When RbAuI2Br2 (P21/c) is calculated with r2SCAN+rVV10, the shortest Au–Br distance is 2.46 Å, the shortest Au–I distance is 2.66 Å and the shortest Rb–Br distance is 3.53 Å. When Li2SnP6O18 (P1, no. 1) is calculated with DFT-r2SCAN, the shortest P–O distance is 1.45 Å, the shortest Li–O distance is 1.82 Å and the shortest Sn–O distance is 2.02 Å.